Simulation summary

## Sr2AgGe2(001) surface (No. 12), 9.8 Å film
r2SCAN+D3(BJ) results
E_surf: 1.12 J m-2

## RbAuTe(11-20) surface (No. 194), 7.0 Å film
r2SCAN results
E_surf: 0.21 J m-2

## In4GaP2As3 (C2), (100) surface, 9.3 Å film
r2SCAN results
E_surf: 0.92 J m-2

## CaPtGe(100) surface (No. 44), 6.5 Å film
r2SCAN+rVV10 results
remark: doubtful: it includes the strain energy of another functional's geometry
E_surf: 1.33 J m-2

## Sc2NiIn2Sn4 (Cmmm), (100) surface, 8.5 Å film
r2SCAN+rVV10 results
E_surf: 1.14 J m-2

## AuSn3Sb(001) surface (No. 14), 5.9 Å film
PBEsol results
E_surf: 0.39 J m-2

## Sn3Se4(110) surface (No. 12), 7.6 Å film
MS-B86bl results
remark: doubtful: it includes the strain energy of another functional's geometry
E_surf: 0.20 J m-2

## GaAl3PSb3 (R3m), (11-20) surface, 8.5 Å film
PET-OMat-S (machine-learned potential) results
E_surf: 0.48 J m-2